[r2SCAN+rVV10] α-cristobalite SiO2(101) with a single-silanol density of 4.9 × 10^14 cm⁻², etch step (*O)3Si(OH) + HF(g) + HF(g) → (*O)2SiF(OH) + *OH + HF(g) (HF breaking the Si-O back bond, with a second HF as the proton's relay), simulation cell with a 1.63 nm² cross-section parallel to the surface: bond length of the newly formed Si–F bond in the product state = 1.59 Å, bond length of the newly formed O–H bond in the product state = 0.96 Å